Computed values

compound	functional	d(V-Br) to the leaving ligand in the reactant [Å]	total Wiberg-Mayer bond index to the leaving ligand	relaxed force constant of the bond that breaks [N/m]	Bader charge of the leaving ligand in the reactant [e]	non-ZPE-corrected dissociation energy to fragments in their unrelaxed geometries [kJ mol⁻¹]
the gas-phase reaction VBr2 → VBr + Br	PBE0-D3(BJ)	2.338	0.84	189	-0.64	408